Computed values

compound & symmetry & theory & net spin moment [μB per atom] \\
\hline
Pd3AgH4 & Pbam & r²SCAN & 0.0 \\
Zr7Hg & Fm-3m & r²SCAN & 0.0 \\
LaSbSiO6 & P2_1/m & r²SCAN & 0.0 \\
HfTe4 & P4/mcc & r2SCAN+rVV10 & 0.0 \\